[DFT-r2SCAN] triclinic TaNbP₂ (P1): energy relative to the C2 order = -0.251 meV/atom
[DFT-PBEsol] cubic FeNi₂O₄ (Fd3̄m) (remark: doubtful): density of states within about 0.4 eV of the Fermi level = 0.820 states/eV per atom